We ran r2SCAN meta-GGA on AuAlSn (P4/nmm) and found that its states at the Fermi level per eV per atom of its element (Au 5d) is 0.080, its states at the Fermi level per eV per atom of its element (Al 3p) is 0.18, its states at the Fermi level per eV per atom of its element (Sn 5s) is 0.077 and its states at the Fermi level per eV per atom of its element (Sn 5p) is 0.35.
When LiGdCr2O8 (I-4m2) is calculated with r2SCAN meta-GGA, the energy above hull is 3 meV/atom, the cohesive energy is 5.31 eV/atom and the density is 4.21 g/cm³.
When Sr5Ga4 (C2/m) is calculated with r2SCAN meta-GGA, the resistivity times mean free path along worst axis is 63.2 ×10⁻¹⁶ Ω m².
When Ni14PtZn (Amm2) is calculated with r2SCAN meta-GGA, the plasma frequency is 5.14 eV, the rms Fermi velocity is 3.22 ×10⁵ m/s, the resistivity times mean free path is 8.28 ×10⁻¹⁶ Ω m², the lowest plasma frequency is 4.91 eV, the highest plasma frequency is 5.31 eV and the resistivity times mean free path along best axis is 8.01 ×10⁻¹⁶ Ω m².